Calculated properties

Within rev-vdW-DF2, Hf3Zr2N5 [R-3m] (remark: doubtful: it includes the strain energy of another functional's geometry) is found to have a formation energy per atom of -2.07 eV atom⁻¹.
Mo3SeS5 [Cm] was studied in PBE+D3(BJ), where its formation energy per atom equals -0.96 eV atom⁻¹.